DFT results

According to revPBE+D3, trigonal ordered Mg0.5Cd0.5S (11-20) in P3m1, trigonal (4.1 Å thick film) has an ionization energy of 6.45 eV.
At the PBEsol level, Li substituting for Pd in PdNiSi2 in Pmc21 (12.5% Li) shows a density of states within about 0.4 eV of the Fermi level of 0.286 states/eV per atom.
According to PBE, hexagonal AuCu3 intermetallic in P-6m2, hexagonal has a density of states within about 0.4 eV of the Fermi level of 0.300 states/eV per atom.
At the LDA level, sulfur on the nitrogen site (site 1 of 2) in monoclinic Hf2CN in P2/m, monoclinic (1 of 6 replaced) shows a density of states within about 0.4 eV of the Fermi level of 0.252 states/eV per atom.
According to PBEsol, titanium on the zirconium site in C15 Zn2Zr (1 of 8 replaced) has a lattice constant a of 7.257 Å, a mean distance from the doped site to its 16 nearest neighbours of 3.020 Å and a change in volume per atom of -1.177 %.
According to LDA, a (1 0 0) slab of tetragonal lithium iron phosphide (LiFeP) in P4/nmm, tetragonal (7.3 Å thick film) (remark: doubtful) has a computed band gap of 0.00 eV.
At the PET-OMat-S (machine-learned potential) level, a (0 0 1) slab of titanium nitride (TiN) (10.4 Å thick film) shows a surface energy of 1.13 J/m2.
According to PET-MAD-S 1.6 (machine-learned potential), a neutral missing tantalum atom in hexagonal titanium tantalum silicide (TiTaSi2) in P-6m2, hexagonal (36-atom supercell, referenced to the pure elements) has a formation energy of 2.28 eV.
At the PBE level, cubic BN in F-43m, cubic shows a computed band gap of 4.48 eV. When it is measured, the band gap is 6.4 eV (zincblende, 300 K).
According to PBEsol, ilmenite TiNiO3 in R-3, rhombohedral (remark: not the ground state) has a computed band gap of 0.80 eV.
According to PBE, orthorhombic Ge2N2O (0 1 0) in Cmc2_1, orthorhombic (8.7 Å thick film) (remark: doubtful: it includes the strain energy of another functional's geometry) has a surface energy of 1.44 J/m2.
At the LDA level, aluminum on the germanium site in rhombohedral GeBiSbTe4 in R3m, rhombohedral (1 of 4 replaced) shows a computed gap between filled and empty levels of 0.000 eV.
According to AM05, LaB6 in Pm-3m has a density of states within about 0.2 eV of the Fermi level of 0.126 states/eV per atom.
At the r2SCAN level, trigonal CoAl2 intermetallic in P-3m1, trigonal shows a density of states within about 0.2 eV of the Fermi level of 0.449 states/eV per atom, a mean Fermi velocity of 5.414 10⁵ m/s, a spin polarisation near the Fermi level of -22.81 % and a largest spin moment on one atom of 0.993 μB.
According to r2SCAN, a neutral tin-on-tellurium antisite defect in rock-salt SnTe (32-atom host supercell, Sn-rich regime) (remark: doubtful) has a formation energy of 0.69 eV.
According to PBE, the (110) surface of NaLiSe in F-43m (9.2 Å film) (remark: doubtful: the cells may differ in a second way, such as a distortion that only some of them made, so their differences needn't come from the stated change) has a surface energy of 0.26 J/m2.
According to LDA, MnP-type NiGe (0 0 1) (8.8 Å thick film) (remark: doubtful: it includes the strain energy of another functional's geometry) has a surface energy of 1.87 J/m2.
At the PBE0@PBE level, willemite-II Si3N4 in I-43d shows a computed widest gap near the Fermi level of 6.173 eV and a computed gap between filled and empty levels of 6.173 eV. When Si3N4 (amorphous) is measured, the band gap is 5.0 eV (298 K).
At the r2SCAN+rVV10 level, hexagonal ordered In0.5Ga0.5S in P6_3mc, hexagonal shows a computed widest gap near the Fermi level of 1.475 eV and a computed gap between filled and empty levels of 1.475 eV.
According to PBEsol, hexagonal Cd3Se2Te (10-10) in P6_3mc, hexagonal (11.4 Å thick film) has an ionization energy of 5.30 eV.
According to SevenNet-0+D3(BJ) (machine-learned potential), monoclinic SrTeO3 in P2_1/m, monoclinic has a formation energy of -2.06 eV/atom.
At the PBE+D3(BJ) level, a freestanding sheet of monoclinic TiTaS2Se2 in C2/m, monoclinic (1L nanosheet) shows a formation energy of -1.03 eV/atom.
According to r2SCAN, a neutral missing boron atom in AlB2-type TiB2 in P6/mmm, hexagonal (cell size N_atoms = 24) has a mean outward shift of the defect site's first shell of neighbours of 0.024 Å and a largest shift of a host atom of 0.033 Å.
According to PET-OMat-S (machine-learned potential), a (0 0 1) slab of orthorhombic LaCoAl4 intermetallic in Pmma, orthorhombic (20.8 Å thick film) has a surface energy of 0.94 J/m2.